Computed values

| crystal | case | functional | remark | ε(+1/0) − E_VBM, 4H-SiC [eV] | ε(0/-1) − E_VBM, 4H-SiC [eV] |
|---|---|---|---|---|---|
| Si dangling bond (backed by three C) with N in place of the Si near the interface of nitrided SiO2 on the polar faces of 4H-SiC | 0.7 Å into the 4H-SiC from interface 1, the Si face, (0001), of 4H-SiC against nitrided SiO2 | r²SCAN | one site in one model; the same calculation in HSE06 missed its lab check | 0.54 | 2.55 |